L12 Ni3Fe (space group Pm-3m, cubic), W at the Ni position, 1 out of 24
functional: r2SCAN
density of states N(E) averaged over approximately EF ± 0.4 eV: 0.657 states/eV per atom
spin polarisation in the vicinity of the Fermi level: -54.01 %
net μ_spin per cell: 39.24 μ_B
largest atomic spin magnetic moment: 3.195 μ_B

Au7Ag2 (space group P-31m)
functional: r2SCAN+SOC
remark: doubtful
density of states N(E) averaged over approximately EF ± 0.4 eV: 0.328 states/eV per atom

Mg6ZnAl (space group C2/m, monoclinic), Li at the Zn position, 1 out of 4
functional: PBEsol
energy of substitution: -0.09 eV

(110) Rh5NiAl4 surface (space group P4/mmm, tetragonal), slab thickness = 6.3 Å
functional: MACE-MPA-0 (machine-learned potential)
E_surf: 1.86 J/m2

Sn2S3Te (space group C2/m, monoclinic)
functional: HSE06+D3
theoretical Eg^dir: 1.310 eV

KRhF6, (11-20)-oriented film, roughly 8 angstroms thick
functional: HSE06
remark: doubtful
EA: 7.77 eV

(110) BaAgSbSe3 surface (space group P21/m, monoclinic), slab thickness = 11.3 Å
functional: rev-vdW-DF2
EA: 3.30 eV

Cd2Hg2Mg3Zn3Se10 (space group Pm, monoclinic)
functional: vdW-DF3-opt2
remark: doubtful: it includes the strain energy of another functional's geometry
CdHgZn3Se5–CdHgMg3Se5 mixing energy (R3m endmembers as reference): 5.880 meV/atom